{"compound": "Ag7HgPd6", "space_group": "#5", "method": "DFT (PBEsol)", "remark": "doubtful: the cell and its end members may not have kept one structure", "mixing energy relative to Pd3Ag4 and Pd3Hg4 in the Immm structure [meV/atom]": -6.330}